DFT results

With r²SCAN, we obtain for an Ag(B) center in Al7BN8 in #8 (ordered alloy) a shortest Ag–N separation, defect charge -1 of 2.17 Å, a silver displacement from the lattice site in the -1 charge state of 0.14 Å, a shortest Ag–N separation, defect charge -2 of 2.25 Å and a silver displacement from the lattice site in the -2 charge state of 0.08 Å.